DFT results

A neutral S(i) center in MoW3S3Se5 (space group Pm, No. 6) (cell size N_atoms = 24) was studied in r2SCAN+D3(BJ), where its largest atomic shift in the host crystal equals 1.730 angstrom.
Within r2SCAN meta-GGA, a Ga(Al) center (site 5 of 5) in Al5Ni3PtCo (space group P4mm, No. 99) (1 out of 20) is found to have a DOS within ~0.4 eV of EF of 0.441 states/eV per atom.
Within r2SCAN meta-GGA, the (11-20) surface of CaZnSi (space group P63/mmc) (4.2 Å film) is found to have a γ_surf of 1.12 J/m2.
Within HLE16, a sheet of HgSe (space group Pnma) (3 layers) is found to have an ionisation energy of 6.78 eV. When HgSe (F-43m) is measured, the ionisation energy is 5.8 eV (photoelectric threshold).
Within r2SCAN meta-GGA, the MgSrBa2 (110) surface (space group P4mm, No. 99) (15.0 Å thin film) is found to have an average nearest-neighbor distance of 3.783 angstrom, a slab thickness between the outermost nuclei of 12.42 angstrom and a minimum atomic pair distance r_min of 3.486 angstrom.
A neutral Au-on-S antisite in RbAuZnS2 (space group Cmme) (30-atom cell) was studied in r2SCAN meta-GGA, where its mean radial displacement of the defect's first coordination shell (positive outward) equals -0.313 angstrom and its largest atomic shift in the host crystal equals 0.524 angstrom.
A neutral Cu(i) center in Al4GaSc3N8 (space group Cm, No. 8) (32-atom cell, chemical potentials of the pure elements) was studied in r2SCAN+rVV10, where its ΔEf equals 5.24 eV.
Within GGA-PBEsol, the (10-10) surface of Ru2Ir (space group P-3m1) (9.4 Å film) is found to have a calculated E_gap of 0.00 eV.